Simulation summary

Formula, Symmetry, Case, Theory, Remark, Result
alpha-quartz SiO₂, "P3₂21, no. 154", "As–As defect pair (As_Si–As_Si), q = +1, S = 1/2, approximately C1 symmetry", PBEsol on HSE06 geometries, this charge is never the stable one, total spin-up minus spin-down population of the As atoms 0.36 electrons; total spin-up minus spin-down population of the O atoms 0.63 electrons; total spin-up minus spin-down population of the Si atoms 0.02 electrons
amorphous In-Ga-Zn-O (In:Ga:Zn = 1:3:2), -, "O atom (bonded to 1 In, 1 Ga and 1 Zn; 1.85 Å from the defect) at interstitial H (charge -1; as a hydroxyl; nearest metals Zn at 2.5 Å, In at 2.7 Å, Ga at 2.8 Å, In at 2.8 Å and In at 3.0 Å)", LAK on r²SCAN geometries, "such values missed their lab check; a learned potential made the glass; metals trap two of the electrons, and in HSE06 such forms are almost never as stable as charge +1; includes a lasting rearrangement of the glass", ¹⁷O quadrupole coupling C_Q (eQV_zz/h) 3.25 MHz
pristine Cu(111), -, "reaction [C8H17S]* + Ru(EtCp)2 → EtCp* + [C8H17S]Ru(EtCp) (Ru(EtCp)2 = bis(ethylcyclopentadienyl)ruthenium) at a full inhibitor layer of 1-octanethiol (bound by OctSH → C8H17S* + ½ H2; 6.1 per nm²), supercell area 1.48 nm², p_gas = 10 Pa", transition-state theory on rev-vdW-DF2//r²SCAN+rVV10, "not checked against measurements; an inhibitor lifts off the surface, over an unknown barrier; from a constrained structure, not a true saddle; with estimated vibrations", k_B T² d ln k/dT for the reaction from the adsorbed state at 250 °C 8.75 eV; log10 of the forward rate constant from the adsorbed state (s⁻¹) at 250 °C -70.4; lg of the reactive collision probability at the surface at 250 °C -85.6
a shorted capacitor of wurtzite Al0.67Sc0.33N (0001) between Al(111) electrodes, -, "8 cation planes thick, ordered alloy with zigzag chains of the rarer cation, fcc Al strained to fit the film, abrupt single-domain model, with 1/3 N removed and 1/3 O added for each outermost cation at its top interface, polarized toward the top interface", LDA on r²SCAN+rVV10 geometries, the same calculation in HSE06 missed its lab check; an electrode reconstructed; a band edge may be pinned at the Fermi level, n-type Schottky barrier with polarisation pointing away from the interface 0.64 eV; n-type SBH (polarization into the interface) 0.19 eV; E_F − E_V at the interface that the polarisation points away from 2.05 eV; Schottky barrier for holes Φ_Bp (P toward the contact) 2.50 eV
Ti₂Rh, "I4/mmm, no. 139", -, r²SCAN + Boltzmann transport, this method missed its lab check, electron-phonon resistivity at 295 K along [100] 8.07 μΩ·cm; electron-phonon resistivity at 295 K along [001] 15.7 μΩ·cm; direction-averaged phonon-limited resistivity at 295 K 9.63 μΩ·cm
ZnInGaO₄, "R3m, no. 160", "Zr incorporated on the Zn sublattice, ordered structure, charge state +2, phonon-carrier scattering neglected, defect concentration 1×10²⁰ cm⁻³, directionally averaged", HSE06 (partly with r²SCAN force constants) + T-matrix and Boltzmann transport, "the same calculation in r2SCAN missed its lab check on dopants that give free carriers; the defect's scattering is probably a little low; the real, disordered material conducts heat much less well", "lattice thermal conductivity (T = 300 K, boundary mean free path Λ_b = 20 nm) 5.31 W/mK; lattice thermal conductivity (T = 300 K, boundary mean free path Λ_b = 100 nm) 9.26 W/mK; lattice thermal conductivity (T = 300 K, boundary mean free path Λ_b = 1000 nm) 15.6 W/mK"
bond scission of adsorbed Al(CH₃)F that gives AlF* and CH₃* on the Al-terminated (110) surface of Al₃Ta, -, -, RPBE//rev-vdW-DF2, the saddle has no imaginary mode on a rigid slab, transition-state energy relative to the adsorbed reactant 0.80 eV
OH-terminated amorphous HfO₂ (6.7 OH nm⁻²), -, "reaction [C6H6N]* + Hf(OtBu)4 → OtBu* + [C6H6N]Hf(OtBu)3 (Hf(OtBu)4 = tetrakis(tert-butoxo)hafnium) at a full inhibitor layer of aniline (bound by aniline + OH* → C6H6N* + H2O; 4.2 per nm²), less one molecule per cell,, supercell area 1.19 nm², p_gas = 10 Pa", transition-state theory on HSE06-D3(BJ)//r²SCAN+rVV10, not checked against measurements; an unconfirmed saddle; crowded by its periodic images; one patch of a glass that a learned potential made; with estimated vibrations, "log10(r_net / s⁻¹) per site at 150 °C, competing reactions neglected -17.9; log10(r_net / s⁻¹) per site at 250 °C, competing reactions neglected -15.7; log10(r_net / s⁻¹) per site at 350 °C, competing reactions neglected -14.1"
N_O in amorphous In-Ga-Zn-O (In:Ga:Zn = 3:1:1), -, "O site whose first shell was In at 2.12, 2.24, 2.34 and 2.37 Å, electron chemical potential at the CBM, atomic chemical potentials set by ½N₂ and ½O₂", DD-PBE0, "a learned potential made the glass; not checked against measurements, and a related check on crystals missed; one site in one model", formation energy at charge -1 3.78 eV
gaseous Mo(O)Me, -, name: methyloxomolybdenum, ωB97M-V//ωB97X-D3(BJ), "the doublet is spin-contaminated, so the true gap may differ much", relative electronic energy of the doublet state (quartet = 0) 0.41 eV
splitting of surface-bound Al(C₂H₅)₂(acac) into Al(C₂H₅)₂ and acac adsorbates on the NiAl(110) surface terminated by aluminum and nickel, -, acac: acetylacetonate, harmonic transition-state theory on rev-vdW-DF2, this method missed its lab check on barriers; DFT didn't follow the whole path, log10 of the rate constant of the forward reaction in s⁻¹ at 200 °C 1.9; log10 of the rate constant of the forward reaction in s⁻¹ at 300 °C 4.0; log10 of the rate constant of the forward reaction in s⁻¹ at 400 °C 5.6; log10 of the backward rate constant in site⁻¹ s⁻¹ at 300 °C and unit coverages 4.2; common logarithm of the reaction probability per molecule striking the surface from the gas at 300 °C -7.5
amorphous In-Ga-Zn-O (In:Ga:Zn = 4:1:1), -, "O atom (bonded to 3 In; 3.74 Å from the defect) at interstitial H (charge -1; as a hydroxyl; nearest metals Ga at 2.5 Å, In at 2.6 Å, In at 2.7 Å, Ga at 2.8 Å and In at 3.1 Å)", HSE06 on r²SCAN geometries, "such values missed their lab check; a learned potential made the glass; metals trap two of the electrons, and in HSE06 such forms are almost never as stable as charge +1; includes a lasting rearrangement of the glass", ¹⁷O quadrupole coupling C_Q (eQV_zz/h) 6.53 MHz
monolayer GeSe (SnS type), -, "in a form with no polar shift, on its own relaxed lattice", PBEsol, not checked against measurements, E − E_polar 18.37 meV per 4-atom cell
"monolayer MoS2, with one top S in 16 missing", -, "etch step O3(g) → O (on 3 Mo) + O2 (near the surface, with no covalent bond to it) (O3 breaking its O-O bond), 1.40 nm² cell", r²SCAN+rVV10, not checked against measurements; a spin crossing wasn't calculated; no saddle was found, activation energy from the initial state 0.00 eV
•Si≡Si3 defect near the HfSiO₄/Si(001) interface, -, "0.6 Å into the Si from interface 1, the upper (001) face of Si against HfSiO4, total charge 0, reaction: Si• + H2 → Si-H + H", r²SCAN+rVV10, "one path at one site in one model; the released atom ends up bonded, not free; the products have a lower arrangement; the same calculation in HSE06 missed its lab check", "final-state energy on the reaction path, measured from the unreacted neutral dangling bond and isolated H₂ 0.95 eV"
the reaction SiCl3I* → SiCl2I* + Cl* on Si-terminated C54-TiSi2(111), -, -, harmonic transition-state theory on r²SCAN+rVV10//rev-vdW-DF2, the same calculation in rev-vdW-DF2 missed its lab check on barriers, log10 of the rate constant of the forward reaction in s⁻¹ at 200 °C 6.0; log10 of the rate constant of the forward reaction in s⁻¹ at 300 °C 7.1; log10 of the rate constant of the forward reaction in s⁻¹ at 400 °C 7.9; log10 of the backward rate constant in site⁻¹ s⁻¹ at 300 °C and unit coverages 0.2; common logarithm of the reaction probability per molecule striking the surface from the gas at 300 °C -5.9